Crystal & Space group & Method & Remark & Highest optical phonon frequency at Γ [1/cm] \\
\hline
BiBaS$_3$ & Imma & PBEsol & without LO-TO splitting & 273 \\
CdZn5S4Se2 & P3m1 & PBEsol & without LO-TO splitting & 332 \\